DFT results

Mg2La2Ag3AuAl2 (C2)
functional: BLYP
calculated band gap: 0.0 eV